Calculated properties

MoWCo8Pt2 (space group P-4m2), superlattice with a 1 + 1 repeat; GGA-PBEsol; magnetization M: 0.45 μB per atom